DFT results

SevenNet-0 (machine-learned potential) predicts that the (100) face of orthorhombic perovskite calcium zirconium oxide (t_film = 11.6 Å) has a specific surface energy of 1.08 J/m².